Calculated properties

isolated F adatom on Ag(110) by r²SCAN+rVV10 => adatom–Ag bond length (shortest) at the most stable site 2.27 Å, vertical distance above the outermost atom of the clean surface, at the minimum-energy site 1.03 Å, Bader charge in the most favourable adsorption site -0.74 e, adatom spin moment magnitude (Hirshfeld) at the preferred adsorption site 0.00 μ_B